Simulation summary

Electron transport in monoclinic SnY₂F₈ [C2/m] was studied in r2SCAN with spin–orbit coupling, where its Seebeck coefficient at 600 K (doping 1e+18 per cm³) equals -638 μV/K, its Seebeck coefficient at 600 K (doping 1e+19 per cm³) equals -441 μV/K, its Seebeck coefficient at 600 K (doping 1e+20 per cm³) equals -249 μV/K and its Seebeck coefficient at 600 K (doping 1e+21 per cm³) equals -105 μV/K.